Simulation summary

We ran EAM (force field) on Fe2CoNi (space group Cm) and found that its average volume per atom is 11.3 Å³ per atom.
When RuNiGe2 (ruthenium nickel germanide) (space group P21, monoclinic) (at 8 GPa) is calculated with GGA-PBE, the maximum first-shell Ru–neighbour separation r_max is 2.996 Å and the ΔV/V0 is -4.385 %.
We ran RPBE on intermetallic CoPd (space group Pm-3m, cubic) (remark: doubtful: it includes the strain energy of another functional's geometry) and found that its E − E(P3m1) is 109.4 meV/atom.
When WReSe4 (tungsten rhenium selenide) (space group P-6m2, hexagonal) is calculated with r²SCAN, the density of electronic states g(E) within roughly 0.2 eV on either side of the Fermi level is 0.612 states/eV per atom.
When AgInCr2O8 (silver indium chromium oxide) (space group I-4, tetragonal) is calculated with MACE-MPA-0 (machine-learned potential), the lowest optical-branch frequency at the BZ center (negative for an imaginary mode) is -60.86 cm-1.
We ran PBE+U on Ba2SrMn3O9 (space group P63/mmc) and found that its maximum local spin moment is 3.010 μ_B.
When SrTi2SnO6 (strontium titanium tin oxide) (space group P4/mmm, tetragonal) (at 3 GPa) is calculated with AM05, the computed band gap is 1.42 eV.
When InAuAlAs3 (indium gold aluminum arsenide) (space group Cm, monoclinic) is calculated with PET-OMat-S (machine-learned potential), the ΔEf is -0.10 eV/atom.